compound	space group	system	method	remark	result
the reaction (MeCp)* → cyclo[C(CH2)CHCHCHCH]* + H* on Rh(111)	-	-	r2SCAN+rVV10//rev-vdW-DF2	the same calculation in rev-vdW-DF2 missed its lab check; the slab's lower magnetic state isn't used	forward activation barrier from the adsorbed reactant 0.34 eV
gas-phase reaction MoMe6 → MoMe5 + Me	-	-	a collision-limit estimate on r2SCAN-D4//PBE0-D3(BJ)	not checked against measurements	log10(k∞,max/s⁻¹) at 200 °C 10.3; log10(k∞,max/s⁻¹) at 300 °C 11.9; log10(k∞,max/s⁻¹) at 400 °C 13.1
fluorinated α-Al2O3(0001) with 15.3 F/nm²	-	ligand transfer F* + SiCl4 → Cl* + SiFCl3, which hands Cl to a top Al atom (originally bonded to 3 O and 3 F; already with 1 Cl in place of as many F), 1.37 nm² surface cell	rev-vdW-DF2//r2SCAN+rVV10	not checked against measurements	adsorption energy E_ads prior to reaction, with negative values for exothermic adsorption -0.28 eV; reaction energy from the separated reactants to the separated products, in the surface's lowest form found 0.79 eV
amorphous In-Ga-Zn-O (In:Ga:Zn = 2:1:2)	-	Ga atom (bonded to 4 O; 2.56 Å from the defect) at an O vacancy holding two H (charge +2; as one H on metal and a hydroxyl; the missing O was bonded to 3 In and 1 Ga; nearest metals Ga at 1.8 Å, In at 2.3 Å, In at 2.5 Å, In at 2.5 Å and Ga at 3.6 Å)	r²SCAN	not checked against measurements; a learned potential made the glass; without the cell's charged background, about 0.2 eV higher per unit of positive charge; with the core hole its sign may differ	initial-state chemical shift of the Ga 1s binding energy from its mean in the defect-free film 0.19 eV; ΔEB(Ga 1s, initial state) with respect to the same site in the defect-free cell 0.33 eV
C40 VSi2	P6222	-	r2SCAN + Boltzmann transport	this method missed its lab check	electron mean free path λ along a at 295 K, from the ρλ product and the phonon-limited resistivity 2.59 nm; electron mean free path λ along c at 295 K, from the ρλ product and the phonon-limited resistivity 4.98 nm; a-axis electron mean free path at 295 K (current-weighted average) 3.12 nm; current-weighted electron mean free path along the c axis at 295 K 6.73 nm
bare silicon (001) surface with a 2×1 reconstruction	-	band of the twist of SiH2 bonded to C and Ge (mixed with the rock of CH3 bonded to Si; one mode per cell) at the reacting site after the step SiH3CH3(g) → SiH2CH3* + H* (at neighbouring atoms of two dimers in one row (bare Si and bare Ge)), cell area 2.4 nm²	rev-vdW-DF2	not checked against measurements; the product may have lower forms	integrated IR absorption intensity per cell, polarised along the surface normal 0.0 km/mol
clean Mo(110)	-	reaction [C4H9S]* + Mo(NMe2)4 → NMe2* + [C4H9S]Mo(NMe2)3 (Mo(NMe2)4 = tetrakis(dimethylamido)molybdenum) at a full inhibitor layer of butanethiol (bound by BuSH → C4H9S* + ½ H2; 5.9 per nm²), less one molecule per cell,, A = 1.54 nm², P = 10 Pa	transition-state theory on rev-vdW-DF2//r2SCAN+rVV10	not checked against measurements; from a constrained structure, not a true saddle; its electronic state is in doubt; the final products' energy is unknown; with estimated vibrations	log10(r_net / s⁻¹) per site at 150 °C, competing reactions neglected -80.5; log10(r_net / s⁻¹) per site at 250 °C, competing reactions neglected -66.2; log10(r_net / s⁻¹) per site at 350 °C, competing reactions neglected -56.4
2-atom Fe cluster on bare Ti-terminated TiN(111)	-	lowest-energy isomer identified, without surface reaction	RPBE	the same calculation in r2SCAN+rVV10 missed its lab check; the slab's magnetism may be an artefact	energy gain per atom on clustering of isolated adatoms (positive if clustering is favorable) 0.13 eV; adatom detachment energy (one atom, final state an isolated adatom) 0.26 eV; ΔE per atom relative to bulk metal 0.52 eV; per-atom atomization energy of the supported cluster, to free atoms and the bare surface 3.75 eV